Calculated properties

| formula | symmetry | functional | theoretical bandgap energy [eV] |
|---|---|---|---|
| Sc₂O₂Se | P6₃/mmc | HSE06 hybrid DFT | 2.17 |
| CsInSn₂Te₆ | P1 | HSEsol | 1.71 |